Relaxed structures from a DFT study of these cases:
- an Al dangling bond (backed by three N) with added F near the interface of Si3N4 on the polar faces of Al0.25Ga0.75N
- an Al dangling bond (backed by three N) near the interface of Si3N4 on the polar faces of Al0.25Ga0.75N

They can include metastable forms and reference structures, such as a clean host or a free molecule. Learned potentials proposed many of the starting structures, and made any amorphous part.

A periodic cell (Al20FGa55H21N146Si50, charge +3), relaxed in r2SCAN:
293
Lattice="11.4786 0 0 -0.4415 11.4701 0 -0.3003 -0.2072 23.7841" pbc="T T T"
H 7.262 10.376 0.001
N 10.193 1.203 0.46
N 0.031 6.628 0.513
N 9.183 4.401 0.664
N 6.098 5.033 0.749
N 6.988 1.991 0.78
N 3.844 2.713 0.81
N 0.734 3.514 0.814
N 2.138 8.925 0.806
N 10.569 9.687 0.81
N 4.307 11.087 0.772
N 1.641 0.429 0.94
N 8.297 7.375 0.901
N 5.253 8.058 0.883
N 7.469 10.448 0.986
Ga 8.744 2.494 1.233
Al 0.386 1.665 1.344
Ga 1.7 7.138 1.337
Ga 10.122 7.874 1.319
Al 9.252 10.977 1.296
Ga 6.536 0.29 1.421
Ga 3.365 0.888 1.434
Ga 5.694 3.197 1.388
Ga 2.533 3.966 1.431
Ga 10.945 4.869 1.392
Ga 7.865 5.573 1.429
N 3.093 5.814 1.44
Al 4.858 6.298 1.434
Al 0.837 10.205 1.411
Ga 7.009 8.665 1.52
Ga 3.912 9.345 1.488
N 8.783 2.51 3.247
N 9.239 10.945 3.214
N 0.329 1.725 3.26
N 5.654 3.343 3.349
N 10.977 4.838 3.308
N 7.914 5.539 3.347
N 1.575 7.174 3.335
N 10.069 7.866 3.278
N 0.869 10.085 3.323
N 6.522 0.216 3.368
N 3.492 0.966 3.382
N 2.476 3.926 3.382
Al 2.752 5.752 3.354
N 5.213 6.451 3.368
N 7.002 8.686 3.426
N 3.894 9.313 3.413
Ga 1.682 0.449 3.914
Ga 10.081 1.229 3.939
Ga 6.993 2.012 3.93
Ga 10.549 9.66 3.923
Ga 3.899 2.769 3.991
Ga 0.738 3.459 3.98
Ga 9.235 4.263 3.953
Al 6.249 4.994 4.004
Ga -0.13 6.62 4.005
Ga 8.321 7.361 3.969
Al 5.306 8.232 4.045
Al 2.128 8.849 4.001
Ga 7.487 10.48 3.966
Ga 4.339 11.16 4.03
N 4.199 6.15 4.365
N 1.696 0.468 5.894
N 10.084 1.225 5.891
N 6.982 1.957 5.9
N 3.901 2.771 5.934
N 0.744 3.518 5.935
N 9.28 4.283 5.903
N 6.228 4.997 5.869
N 8.329 7.37 5.907
N 5.253 8.225 5.905
N 2.165 8.828 5.905
N 10.539 9.659 5.88
N 7.439 10.483 5.918
N -0.083 6.563 5.954
N 4.365 11.135 5.981
F 2.614 5.791 6.191
Ga 4.95 6.367 6.336
Al 6.55 0.216 6.538
Ga 8.756 2.495 6.523
Ga 7.95 5.56 6.527
Ga 10.079 7.9 6.549
Ga 7.026 8.69 6.534
Al 3.893 9.378 6.542
Ga 3.46 0.942 6.576
Ga 0.346 1.697 6.583
Ga 5.689 3.254 6.559
Ga 2.476 3.789 6.648
Al 10.974 4.796 6.555
Al 1.555 7.198 6.587
Ga 0.823 10.162 6.561
Ga 9.214 10.924 6.557
N 4.8 6.307 8.34
N 6.532 0.214 8.439
N 10.989 4.788 8.443
N 7.833 5.559 8.447
N 1.692 7.115 8.426
N 3.908 9.333 8.419
N 3.418 1.002 8.533
N 0.409 1.697 8.545
N 8.753 2.5 8.462
N 5.623 3.278 8.502
N 2.594 3.982 8.53
N 10.097 7.917 8.485
N 6.947 8.629 8.461
N 0.84 10.197 8.529
N 9.209 10.915 8.503
Al 6.095 5.039 9.019
Ga 8.311 7.364 9.037
Al 5.211 8.082 8.995
Ga 10.076 1.231 9.133
Ga 6.981 1.993 9.105
Al 3.907 2.74 9.14
Ga 9.19 4.304 9.053
Ga 3.018 5.822 9.063
Ga -0.071 6.601 9.068
Ga 2.146 8.876 9.143
Ga 7.425 10.412 9.1
Ga 4.31 11.133 9.079
Al 1.713 0.454 9.19
Ga 0.808 3.505 9.187
Ga 10.553 9.698 9.208
N 6.116 5.006 10.921
N 8.339 7.379 10.938
N 5.201 8.068 10.89
N 3.902 2.755 11.029
N 9.185 4.307 10.969
N 2.964 5.832 11.022
N -0.029 6.636 10.975
N 4.26 11.043 11.014
N 1.685 0.452 11.112
N 10.064 1.292 11.071
N 7.035 1.978 11.071
N 2.174 8.803 11.094
N 7.427 10.407 11.054
N 0.81 3.489 11.169
N 10.555 9.753 11.22
Ga 6.463 0.162 11.592
Al 8.78 2.574 11.596
Ga 5.674 3.232 11.626
Ga 10.951 4.863 11.553
Ga 7.851 5.618 11.581
Ga 4.78 6.268 11.55
Ga 10.09 7.904 11.615
Ga 6.972 8.592 11.558
Al 3.928 9.257 11.601
Ga 3.474 0.953 11.733
Al 0.344 1.694 11.684
Al 1.665 7.064 11.674
Ga 2.605 4.051 11.775
Ga 9.125 11.02 11.774
Ga 0.936 10.113 11.879
H 3.725 1.117 13.309
H 0.217 1.495 13.261
N 6.1 -0.002 13.422
N 8.929 2.943 13.4
N 6.969 8.283 13.449
N 10.775 5.199 13.47
N 8.056 5.769 13.503
N 5.004 6.103 13.453
N 9.984 7.809 13.505
N 1.398 7.13 13.553
N 4.054 8.684 13.553
N 5.586 3.137 13.739
N 2.974 4.271 13.679
N 9.029 -0.012 13.807
N 1.562 9.812 13.818
H 6.564 3.379 13.944
H -0.038 4.529 13.887
H 4.258 9.621 13.942
Si 9.13 4.563 13.951
Si 8.384 7.416 14.012
Si 5.484 7.623 14.046
Si -0.222 6.833 14.125
Si 4.594 4.646 14.229
H 0.445 2.658 14.3
Si 2.382 8.335 14.313
Si 5.627 1.333 14.441
H 9.329 10.964 14.36
Si 6.966 11.168 14.482
Si 8.843 1.713 14.572
N 0.544 3.4 15.008
Si 2.15 3.926 15.145
Si 0.888 10.595 15.11
N 7.265 1.37 15.151
N 1.529 0.8 15.372
N 10.665 10.649 15.532
N 9.189 4.322 15.619
N 3.341 2.768 15.729
N 8.46 7.854 15.717
N 4.66 0.483 15.762
N 10.096 1.838 15.775
N 5.686 7.647 15.756
N 6.581 10.168 15.787
N -0.381 6.795 15.875
Si 10.606 3.461 16.037
N 4.729 4.836 15.956
N 2.81 8.043 16.007
Si -0.103 0.807 16.136
Si 3.027 1.174 16.124
H 9.031 5.117 16.224
N 1.956 5.274 16.256
Si 7.033 8.581 16.299
N 1.278 10.016 16.748
Si 9.803 7.585 16.752
Si 4.374 7.928 16.752
Si 5.273 10.872 16.772
H 6.435 2.066 16.929
Si 4.557 3.353 16.851
Si 0.493 5.759 17.013
Si 3.452 5.403 17.061
Si -0.372 10.196 17.152
N 4.233 9.584 17.368
N 11.081 4.213 17.474
Si 2.499 9.166 17.458
N 5.696 2.352 17.58
H 6.813 6.039 17.69
N 2.595 1.353 17.777
N 10.296 8.914 17.796
N -0.136 0.315 17.863
N 9.403 6.435 17.948
N 6.852 0.115 18.029
N 4.06 6.707 17.957
N 7.077 8.762 18.01
H 1.951 0.654 18.125
N 3.497 4.005 18.053
N 0.608 6.748 18.448
H 8.76 2.139 18.483
Si 7.931 5.986 18.645
Si 7.373 10.355 18.735
Si 2.668 2.729 18.791
Si 10.07 3.882 18.913
Si 5.92 1.264 19.014
N 9.647 2.204 18.979
N 8.364 4.425 19.196
Si 10.57 6.509 19.231
N 2.112 8.847 19.19
Si 10.361 0.682 19.274
N 8.978 10.67 19.358
Si 10.109 9.298 19.495
Si 6.503 8.124 19.572
Si 4.281 6.281 19.679
N 4.982 -0.075 19.808
N 1.299 3.025 19.819
Si 1.611 7.267 19.791
N 10.94 4.977 19.941
N 3.816 2.298 19.968
N 5.431 4.903 20.01
N 2.571 5.858 20.131
N 7.503 6.861 20.1
N 4.896 7.921 20.13
N 6.4 2.472 20.226
N 9.898 7.77 20.177
N 6.642 9.751 20.175
N 2.144 0.316 20.347
Si 7.12 4.034 20.284
Si 1.717 10.061 20.432
Si 1.139 4.653 20.465
N -0.027 9.88 20.458
Si 3.776 0.736 20.637
Si 4.895 3.372 20.6
Si 4.784 9.729 20.66
Si 1.127 1.587 20.898
N 10.989 0.928 20.993
H -0.39 10.689 20.98
Si 8.69 7.37 21.327
N 0.7 7.367 21.409
H 0.173 8.241 21.376
N 3.134 9.872 21.533
Si 7.263 10.089 21.771
N 8.365 0.28 22.002
N 7.351 4.313 22.025
N 0.798 4.833 22.192
N 9.543 6.02 22.206
N 8.204 8.739 22.186
H 7.557 0.832 22.316
N 4.079 0.939 22.316
N 4.5 3.657 22.259
N 5.531 10.139 22.265
Si 9.804 1.251 22.356
N 1.668 2.291 22.385
N 10.11 3.034 22.357
H 5.469 6.141 22.384
Si -0.175 6.236 22.474
Si 8.961 4.397 22.673
Si 5.778 4.748 22.771
Si 4.051 10.827 22.803
Si 3.425 2.404 22.87
Si 0.36 3.342 22.87
H 4.999 7.941 23.648
H 1.914 8.731 23.568
H 10.224 9.458 23.569
H 7.937 7.333 23.674

A periodic cell (Al20FGa55H21N146Si50, charge +2, net moment 1 μB), relaxed in r2SCAN:
293
Lattice="11.4786 0 0 -0.4415 11.4701 0 -0.3003 -0.2072 23.7841" pbc="T T T"
H 7.234 10.345 0.005
N 10.182 1.215 0.471
N 0.018 6.645 0.528
N 9.174 4.41 0.667
N 6.093 5.024 0.728
N 6.985 1.987 0.775
N 3.839 2.717 0.803
N 0.729 3.531 0.819
N 5.222 8.076 0.849
N 2.098 8.927 0.825
N 10.54 9.704 0.796
N 4.294 11.086 0.766
N 1.624 0.453 0.925
N 8.26 7.377 0.889
N 7.448 10.437 0.989
Ga 8.739 2.5 1.221
Al 0.374 1.689 1.345
Ga 10.082 7.89 1.284
Al 9.223 10.991 1.292
Ga 6.521 0.289 1.41
Ga 3.355 0.889 1.415
Ga 5.691 3.193 1.378
Ga 2.525 3.969 1.423
Ga 10.936 4.887 1.381
Ga 7.842 5.572 1.425
N 3.069 5.825 1.417
Al 4.868 6.311 1.379
Ga 1.693 7.124 1.361
Al 0.803 10.235 1.391
Ga 6.968 8.658 1.523
Ga 3.881 9.35 1.477
N 8.785 2.52 3.24
N 9.198 10.964 3.216
N 0.337 1.799 3.265
N 10.981 4.871 3.3
Al 3.284 5.625 3.324
N 5 6.319 3.306
N 9.982 7.909 3.251
N 0.801 10.177 3.303
N 6.513 0.212 3.36
N 3.491 0.919 3.371
N 5.669 3.317 3.35
N 2.607 3.91 3.385
N 7.869 5.541 3.354
N 1.409 7.382 3.377
N 6.894 8.642 3.434
N 3.854 9.298 3.406
Ga 1.66 0.511 3.918
Ga 10.085 1.253 3.933
Ga 7.006 2.006 3.925
Ga 9.217 4.269 3.942
Ga 10.506 9.688 3.92
Ga 3.946 2.678 3.996
Ga 0.811 3.543 3.972
Al 6.166 5.026 3.967
Ga -0.294 6.647 4.021
Ga 8.254 7.367 3.964
Al 5.187 8.07 4.003
Al 2.083 9.053 4.034
Ga 7.44 10.449 3.957
Ga 4.35 11.128 4.027
N 2.197 6.702 4.324
N 1.687 0.491 5.894
N 10.089 1.231 5.887
N 6.99 1.954 5.899
N 3.924 2.717 5.938
N 0.787 3.565 5.926
N 9.27 4.287 5.892
N 6.132 5.02 5.856
N -0.102 6.568 5.934
N 8.308 7.364 5.903
N 5.159 8.107 5.887
N 2.144 8.941 5.906
N 10.52 9.664 5.872
N 7.413 10.459 5.91
N 4.379 11.112 5.978
F 3.124 5.705 6.288
Al 1.681 7.139 6.305
Al 6.549 0.213 6.543
Ga 8.759 2.494 6.528
Al 10.978 4.808 6.548
Ga 7.925 5.548 6.51
Ga 6.982 8.669 6.517
Ga 3.463 0.911 6.587
Ga 0.353 1.725 6.58
Ga 5.691 3.238 6.57
Ga 5.047 6.366 6.64
Ga 10.076 7.905 6.558
Al 3.881 9.371 6.55
Ga 0.794 10.186 6.583
Ga 9.198 10.924 6.552
Ga 2.527 3.766 6.661
N 1.741 7.079 8.261
N 6.536 0.211 8.44
N 11.001 4.782 8.426
N 7.835 5.546 8.434
N 6.944 8.623 8.449
N 3.929 9.319 8.422
N 3.427 0.989 8.537
N 0.417 1.697 8.536
N 8.761 2.499 8.46
N 5.637 3.276 8.51
N 2.615 3.967 8.538
N 4.863 6.31 8.519
N 10.104 7.913 8.48
N 0.839 10.191 8.534
N 9.209 10.913 8.494
Ga -0.017 6.606 9.006
Ga 8.318 7.355 9.037
Ga 10.084 1.228 9.134
Ga 6.992 1.985 9.12
Ga 9.209 4.305 9.053
Al 6.134 5.008 9.104
Ga 3.012 5.818 9.074
Al 5.231 8.104 9.075
Ga 2.148 8.834 9.093
Ga 7.43 10.409 9.105
Ga 4.315 11.123 9.096
Al 1.718 0.447 9.197
Al 3.921 2.727 9.162
Ga 0.822 3.503 9.19
Ga 10.553 9.695 9.216
N -0.002 6.638 10.929
N 8.347 7.374 10.933
N 5.218 8.083 10.938
N 3.917 2.749 11.037
N 9.201 4.309 10.963
N 6.139 4.987 10.974
N 2.97 5.834 11.017
N 4.266 11.041 11.023
N 1.688 0.447 11.107
N 10.073 1.289 11.066
N 7.048 1.973 11.078
N 2.183 8.792 11.061
N 7.435 10.406 11.055
N 0.82 3.486 11.16
N 10.559 9.75 11.216
Ga 10.972 4.871 11.543
Ga 6.469 0.16 11.612
Al 8.794 2.574 11.6
Ga 7.869 5.616 11.611
Ga 4.787 6.264 11.571
Ga 10.108 7.893 11.608
Ga 6.993 8.594 11.585
Al 3.927 9.26 11.624
Ga 3.474 0.953 11.75
Al 0.353 1.693 11.685
Ga 5.683 3.215 11.675
Al 1.677 7.063 11.678
Ga 2.613 4.051 11.8
Ga 9.133 11.02 11.787
Ga 0.948 10.103 11.878
H 3.689 1.1 13.317
H 0.22 1.482 13.256
N 6.102 0.012 13.437
N 8.951 2.943 13.399
N 10.802 5.199 13.46
N 8.082 5.767 13.515
N 5.011 6.109 13.46
N 1.404 7.144 13.545
N 10.002 7.812 13.496
N 6.989 8.279 13.461
N 4.063 8.691 13.561
N 5.59 3.138 13.746
N 2.964 4.276 13.663
N 9.035 -0.011 13.809
N 1.579 9.823 13.809
H -0.007 4.531 13.878
H 6.561 3.393 13.967
Si 9.156 4.563 13.952
Si 8.406 7.414 14.017
H 4.263 9.625 13.959
Si -0.203 6.838 14.123
Si 5.496 7.617 14.052
Si 4.565 4.656 14.225
H 0.452 2.644 14.305
Si 2.39 8.336 14.32
H 9.334 10.966 14.366
Si 5.627 1.342 14.475
Si 6.97 11.177 14.495
Si 8.853 1.719 14.58
N 0.56 3.388 15.006
Si 2.182 3.895 15.125
Si 0.904 10.602 15.105
N 7.278 1.378 15.163
N 1.536 0.804 15.374
N 10.678 10.646 15.53
N 9.214 4.318 15.618
N 3.382 2.738 15.713
N 8.476 7.857 15.719
N 4.67 0.463 15.78
N 10.108 1.834 15.779
N 5.697 7.649 15.761
N 6.596 10.17 15.794
N -0.371 6.792 15.873
Si 10.629 3.455 16.038
N 4.721 4.836 15.953
N 2.815 8.042 16.008
Si -0.088 0.805 16.137
Si 3.032 1.176 16.144
H 9.053 5.111 16.225
N 1.96 5.252 16.248
Si 7.045 8.583 16.299
N 1.293 10.02 16.745
Si 4.55 3.344 16.846
Si 9.817 7.583 16.752
Si 4.378 7.926 16.751
Si 5.276 10.857 16.782
H 6.44 2.071 16.931
Si 0.512 5.75 17.007
Si 3.452 5.393 17.055
Si -0.358 10.193 17.149
Si 2.516 9.165 17.449
N 4.253 9.571 17.391
N -0.389 4.208 17.478
N 5.71 2.367 17.587
H 6.818 6.041 17.691
N 2.597 1.35 17.792
N 10.312 8.912 17.798
N -0.135 0.309 17.863
N 9.409 6.431 17.944
N 6.867 0.115 18.032
N 4.059 6.701 17.956
N 7.093 8.76 18.012
N 3.503 4.006 18.062
H 2.027 0.618 18.187
N 0.617 6.741 18.449
H 8.777 2.136 18.463
Si 7.937 5.989 18.645
Si 7.383 10.353 18.735
Si 2.668 2.734 18.787
Si 10.076 3.882 18.912
Si 5.935 1.268 19.003
N 9.649 2.202 18.983
N 8.366 4.425 19.193
Si 10.575 6.51 19.225
N 2.114 8.85 19.191
Si 10.366 0.678 19.267
N 8.986 10.665 19.367
Si 10.121 9.294 19.497
Si 6.507 8.12 19.57
Si 4.281 6.28 19.671
N 4.986 -0.065 19.808
N 1.293 3.029 19.821
Si 1.617 7.27 19.789
N 10.937 4.979 19.948
N 3.793 2.31 19.992
N 5.436 4.906 20.024
N 2.574 5.862 20.141
N 7.504 6.858 20.102
N 4.9 7.921 20.131
N 6.396 2.473 20.231
N 9.911 7.768 20.177
N 6.644 9.75 20.174
Si 7.116 4.035 20.274
N 2.145 0.316 20.364
Si 1.72 10.062 20.432
Si 1.14 4.659 20.462
N -0.022 9.883 20.465
Si 3.778 0.743 20.635
Si 4.894 3.372 20.593
Si 4.788 9.731 20.65
Si 1.129 1.594 20.896
N 10.99 0.936 20.996
H -0.383 10.697 20.978
Si 8.696 7.377 21.314
N 0.716 7.377 21.425
H 0.178 8.245 21.378
N 3.141 9.87 21.533
Si 7.267 10.088 21.767
N 8.369 0.281 22.01
N 7.357 4.313 22.02
N 0.798 4.842 22.198
N 9.546 6.029 22.216
N 8.211 8.741 22.187
H 7.56 0.831 22.32
N 4.08 0.94 22.32
Si 9.807 1.257 22.346
N 4.501 3.66 22.257
N 5.536 10.14 22.267
N 1.667 2.299 22.389
N 10.111 3.041 22.367
H 5.476 6.148 22.386
Si -0.171 6.248 22.468
Si 8.961 4.407 22.669
Si 5.782 4.747 22.748
Si 4.051 10.825 22.791
Si 3.426 2.408 22.858
Si 0.362 3.351 22.867
H 4.973 7.987 23.617
H 1.863 8.714 23.585
H 10.183 9.48 23.555
H 7.888 7.335 23.66

A periodic cell (Al20FGa55H21N146Si50, charge +1), relaxed in r2SCAN:
293
Lattice="11.4786 0 0 -0.4415 11.4701 0 -0.3003 -0.2072 23.7841" pbc="T T T"
H 7.267 10.31 0.013
N 10.194 1.201 0.467
N 0.02 6.63 0.51
N 9.184 4.4 0.663
N 6.107 5.023 0.739
N 6.993 1.982 0.772
N 3.84 2.719 0.813
N 0.741 3.519 0.819
N 2.129 8.928 0.801
N 10.564 9.686 0.814
N 4.306 11.087 0.769
N 1.64 0.427 0.944
N 8.282 7.379 0.91
N 5.245 8.061 0.86
N 7.466 10.425 0.996
Ga 8.744 2.492 1.234
Al 0.39 1.669 1.348
Ga 1.69 7.138 1.338
Ga 10.108 7.873 1.324
Al 9.244 10.97 1.304
Ga 6.54 0.28 1.417
Ga 3.366 0.889 1.434
Ga 5.7 3.191 1.386
Ga 2.543 3.991 1.445
Ga 10.945 4.87 1.392
Ga 7.864 5.571 1.433
N 3.094 5.833 1.427
Al 4.868 6.296 1.429
Al 0.835 10.204 1.415
Ga 3.908 9.34 1.484
Ga 6.977 8.648 1.566
N 8.789 2.502 3.248
N 9.23 10.941 3.221
N 0.339 1.735 3.265
N 5.665 3.312 3.346
N 10.982 4.833 3.308
N 7.932 5.523 3.349
N 5.273 6.386 3.287
N 1.547 7.174 3.316
N 10.046 7.866 3.283
N 0.863 10.083 3.327
N 6.524 0.207 3.365
N 3.493 0.966 3.383
N 2.509 3.966 3.395
Al 2.816 5.808 3.377
N 3.879 9.322 3.403
N 6.944 8.668 3.466
Ga 1.686 0.446 3.912
Ga 10.087 1.226 3.938
Ga 6.999 1.997 3.93
Ga 10.542 9.655 3.923
Ga 3.906 2.768 3.986
Ga 0.765 3.477 3.974
Ga 9.242 4.257 3.953
Al 6.241 4.985 3.971
Ga -0.138 6.621 3.995
Ga 8.289 7.359 3.972
Al 2.13 8.833 3.994
Ga 7.466 10.452 3.973
Ga 4.341 11.144 4.022
Al 5.194 8.106 4.07
N 4.148 6.413 4.404
N 6.224 5 5.846
N 1.699 0.471 5.894
N 10.092 1.231 5.892
N 6.987 1.959 5.901
N 3.905 2.773 5.931
N 0.749 3.523 5.933
N 9.284 4.284 5.904
N -0.084 6.568 5.95
N 8.331 7.373 5.913
N 5.284 8.264 5.949
N 2.171 8.832 5.905
N 10.543 9.662 5.883
N 7.451 10.498 5.927
N 4.368 11.144 5.979
F 2.59 5.787 6.2
Ga 4.947 6.386 6.296
Al 6.553 0.22 6.539
Ga 8.759 2.498 6.522
Ga 5.694 3.265 6.549
Ga 7.94 5.561 6.515
Ga 10.078 7.9 6.547
Ga 7.035 8.705 6.54
Al 3.906 9.385 6.545
Ga 3.466 0.948 6.572
Ga 0.353 1.705 6.579
Ga 2.483 3.8 6.641
Al 10.976 4.801 6.551
Al 1.554 7.204 6.584
Ga 0.829 10.163 6.558
Ga 9.221 10.931 6.557
N 4.802 6.312 8.329
N 6.535 0.22 8.441
N 10.992 4.794 8.439
N 7.834 5.562 8.44
N 1.692 7.124 8.423
N 3.906 9.343 8.424
N 3.42 1.008 8.53
N 0.411 1.703 8.542
N 8.755 2.505 8.461
N 5.626 3.284 8.494
N 2.597 3.988 8.524
N 10.101 7.922 8.486
N 6.959 8.638 8.473
N 0.842 10.203 8.527
N 9.213 10.921 8.506
Al 6.092 5.047 9.014
Ga 8.313 7.367 9.038
Al 5.215 8.086 8.985
Ga 10.079 1.237 9.133
Ga 6.98 2.001 9.105
Al 3.91 2.747 9.138
Ga 9.191 4.311 9.051
Ga 3.025 5.831 9.059
Ga -0.067 6.606 9.069
Ga 2.148 8.883 9.145
Ga 7.429 10.419 9.108
Ga 4.312 11.139 9.083
Al 1.716 0.46 9.188
Ga 0.814 3.513 9.185
Ga 10.556 9.703 9.212
N 6.117 5.012 10.915
N 8.343 7.381 10.938
N 5.202 8.075 10.883
N 3.903 2.762 11.02
N 9.188 4.312 10.966
N 2.963 5.841 11.011
N -0.027 6.641 10.974
N 4.261 11.05 11.016
N 1.685 0.456 11.106
N 10.064 1.296 11.07
N 7.036 1.986 11.07
N 2.175 8.81 11.095
N 7.427 10.415 11.061
N 0.809 3.493 11.162
N 10.556 9.759 11.223
Ga 6.462 0.172 11.603
Al 8.781 2.579 11.596
Ga 5.671 3.24 11.636
Ga 10.955 4.867 11.556
Ga 7.848 5.621 11.588
Ga 4.777 6.273 11.552
Ga 10.092 7.907 11.622
Ga 6.972 8.593 11.559
Al 3.931 9.261 11.604
Ga 3.474 0.965 11.734
Al 0.346 1.699 11.681
Al 1.668 7.069 11.68
Ga 2.604 4.061 11.789
Ga 9.125 11.026 11.782
Ga 0.941 10.119 11.891
H 3.706 1.121 13.308
H 0.218 1.487 13.253
N 6.091 0.013 13.429
N 8.938 2.946 13.399
N 5.004 6.11 13.446
N 6.974 8.282 13.446
N 10.785 5.202 13.471
N 8.065 5.769 13.502
N 1.393 7.149 13.549
N 9.988 7.819 13.508
N 4.058 8.692 13.55
N 5.578 3.147 13.727
N 2.952 4.28 13.657
N 9.022 -0.005 13.812
N 1.572 9.831 13.82
H 6.55 3.397 13.946
H -0.025 4.534 13.892
Si 9.138 4.567 13.949
H 4.262 9.627 13.944
Si 8.389 7.415 14.009
Si 5.486 7.618 14.042
Si -0.215 6.842 14.124
Si 4.555 4.658 14.212
H 0.441 2.647 14.302
Si 2.382 8.342 14.317
H 9.321 10.971 14.367
Si 5.606 1.346 14.457
Si 6.955 11.183 14.49
Si 8.838 1.722 14.578
N 0.549 3.389 15.006
Si 2.171 3.898 15.12
Si 0.893 10.604 15.113
N 7.259 1.384 15.155
N 1.523 0.806 15.379
N 10.667 10.648 15.536
N 9.197 4.32 15.616
N 3.37 2.739 15.706
N 8.46 7.854 15.716
N 4.657 0.464 15.773
N 10.094 1.836 15.779
N 5.686 7.651 15.753
N 6.585 10.173 15.789
N 4.71 4.837 15.943
N -0.382 6.794 15.874
Si 10.615 3.458 16.034
N 2.806 8.046 16.005
Si -0.101 0.807 16.14
Si 3.022 1.178 16.143
H 9.041 5.114 16.224
N 1.95 5.254 16.245
Si 7.032 8.585 16.296
Si 4.369 7.928 16.746
Si 4.54 3.346 16.838
Si 9.803 7.585 16.75
N 1.282 10.022 16.753
Si 5.266 10.861 16.778
H 6.427 2.069 16.923
Si 0.501 5.752 17.006
Si 3.443 5.395 17.05
Si -0.369 10.196 17.155
N 4.244 9.574 17.388
N 11.077 4.209 17.474
Si 2.508 9.165 17.451
N 5.699 2.367 17.58
H 6.811 6.039 17.687
N 2.594 1.352 17.791
N 10.299 8.914 17.797
N -0.145 0.313 17.866
N 9.399 6.433 17.942
N 6.858 0.118 18.029
N 4.052 6.702 17.951
N 7.082 8.763 18.008
N 3.494 4.006 18.055
H 2.027 0.619 18.19
N 0.608 6.743 18.445
H 8.761 2.137 18.481
Si 7.928 5.989 18.644
Si 7.373 10.356 18.734
Si 2.665 2.735 18.788
Si 10.067 3.883 18.911
Si 5.923 1.272 19.002
N 9.643 2.203 18.985
N 8.358 4.425 19.191
Si 10.567 6.511 19.224
N 2.109 8.848 19.19
Si 10.359 0.679 19.274
N 8.977 10.666 19.365
Si 10.111 9.293 19.499
Si 6.499 8.122 19.569
Si 4.275 6.279 19.669
N 4.979 -0.063 19.805
N 1.288 3.027 19.818
Si 1.608 7.267 19.79
N 10.932 4.978 19.941
N 3.792 2.311 19.99
N 5.428 4.905 20.017
N 2.567 5.859 20.134
N 7.495 6.858 20.098
N 4.892 7.922 20.126
N 6.391 2.474 20.227
N 9.9 7.767 20.175
N 6.638 9.751 20.172
Si 7.111 4.036 20.279
N 2.141 0.315 20.361
Si 1.717 10.061 20.433
Si 1.131 4.655 20.462
N -0.028 9.882 20.459
Si 3.773 0.743 20.64
Si 4.889 3.374 20.599
Si 4.781 9.735 20.652
Si 1.126 1.592 20.898
N 10.987 0.93 20.996
H -0.387 10.697 20.973
Si 8.688 7.372 21.316
N 0.706 7.369 21.416
H 0.169 8.237 21.373
N 3.137 9.874 21.532
Si 7.261 10.09 21.768
N 8.366 0.281 22.01
N 7.354 4.308 22.02
N 0.792 4.835 22.192
N 9.539 6.021 22.204
N 8.203 8.741 22.179
H 7.562 0.826 22.345
N 4.077 0.941 22.321
N 4.502 3.659 22.262
N 5.531 10.144 22.261
Si 9.807 1.25 22.359
N 1.667 2.294 22.388
N 10.113 3.033 22.364
H 5.482 6.14 22.384
Si -0.179 6.239 22.471
Si 8.961 4.398 22.672
Si 5.784 4.745 22.768
Si 4.051 10.828 22.801
Si 3.425 2.408 22.872
Si 0.363 3.345 22.875
H 5.002 7.966 23.629
H 1.904 8.732 23.563
H 10.218 9.457 23.573
H 7.911 7.348 23.684
